First-principles data

compound  symmetry  case  method  remark  highest optical phonon frequency at Γ [cm^-1]
rhombohedral Cd₃Mg₂SeTe₄  R3m, #160  +2.4% biaxial strain in the (10-10) plane, other dimensions held  PBEsol  without LO-TO splitting  279
hexagonal Cu₂Eu₂GeSi  P6̄m2, #187  on the lattice of Ca2Cu2SiGe  HSE06  doubtful: it relaxed to a cell whose proportions differ from the given one's by over 8%; without LO-TO splitting  312
B2 CoGa  Pm-3m  +2% uniaxial strain along [001]  SG4  without LO-TO splitting  250
1T-Se₂V  -  +1% uniaxial strain along [0001]  rVV10  without LO-TO splitting  310